{"compound": "isolated slab with 6 metal-atom layers built from bulk antipolar Pbca Hf0.5Zr0.5O2 in the (010) orientation", "system": "hkl relative to a 10.0 Å × 5.2 Å × 5.1 Å cell, alternating Hf and Zr cation planes, each surface covered with 2 H2O per 51 Å² cell", "method": "PBEsol on r2SCAN+rVV10 geometries", "remark": "the same calculation in r2SCAN+rVV10 missed its lab check", "surface energy σ (mean of both faces, relative to the crystal and free H2O at 0 K) [J m-2]": 0.38, "average adsorption energy E_ads per H2O molecule, referenced to the clean slab (negative if favourable) [eV]": -2.088}
{"compound": "isolated slab with 12 metal-atom layers built from bulk ferroelectric Pca21 ZrO2 in the (001) orientation", "system": "Ps along c, 1×2 surface mesh, O²⁻ added to and removed from the positive and negative faces respectively, 1 each per 53 Å² cell", "method": "one-shot HSE06 on r2SCAN+rVV10 orbitals and geometries", "remark": "not checked against measurements", "surface energy σ (mean of both faces) [J m-2]": 1.76, "E_rel (reference: bulk monoclinic P21/c) [meV per cation]": 307.3, "polymorph energy of the bulk from which the slab was cut, measured from the monoclinic (P21/c) bulk [meV per cation]": 62.4}
{"compound": "a free-standing (100) film of 8 cation layers cut from tetragonal (P42/nmc) HfO2", "system": "indexed on a 3.6 × 3.6 × 5.2 Å cell, 1×2 cell, bare", "method": "LDA on r2SCAN+rVV10 geometries", "remark": "not checked against measurements; it may have no barrier to the lower form; only metastable", "surface energy σ (mean of both faces) [J m-2]": 1.81, "E_rel (reference: bulk monoclinic P21/c) [meV per cation]": 634.7, "absolute difference in E_vac between the top and bottom surfaces [eV]": 0.44}
{"compound": "a free-standing (010) film of 10 cation layers cut from θ (C2/m) Al2O3", "system": "indexed on a 11.8 × 2.9 × 5.6 Å cell, bare", "method": "r2SCAN+rVV10", "remark": "not checked against measurements", "surface energy σ (mean of both faces) [J m-2]": 2.27, "energy relative to the bulk α (corundum, R-3c) phase [meV per cation]": 529.7, "energy of the crystal that it was cut from relative to the bulk α (corundum, R-3c) phase [meV per cation]": 76.9, "absolute difference in E_vac between the top and bottom surfaces [eV]": 0.00}
{"compound": "WAl5", "space_group": "P6_322", "system": "(10-12) face, outer planes as cut: Al2/Al2/AlW/Al2 at depths of 0.0/0.5/1.0/1.5 Å", "method": "rev-vdW-DF2", "remark": "not checked against measurements", "surface energy σ (at mid-range chemical potentials) [J m-2]": 1.71, "surface energy σ (Al-poor limit) [J m-2]": 1.73, "surface energy σ (Al-rich limit) [J m-2]": 1.69}